With DFT (r2SCAN), we obtain for TlPd2Se3 in P-3m1 an avg. Bader charge (Tl) of 0.56 e, an avg. Bader charge (Pd) of 0.17 e and an avg. Bader charge (Se) of -0.30 e.

Calculations on Mn2AgAu9 in P4/mmm with DFT (r2SCAN) yield a Bader volume averaged over Mn sites of 11.2 Å3, a Bader volume averaged over Ag sites of 15.3 Å3 and a Bader volume averaged over Au sites of 18.7 Å3.